* LaCl₃(101̄0), reaction La* + 3 Cl* + 3 CF3COOH(g) → La vacancy + La(CF3COO)3(g) + 3 HCl(g) at a top La atom (originally bonded to 8 Cl), surface area of 1.96 nm² per cell: RPBE//r²SCAN+rVV10 (remark: r2SCAN+rVV10 missed its lab check on which materials etch) total reaction energy per atom removed 2.02 eV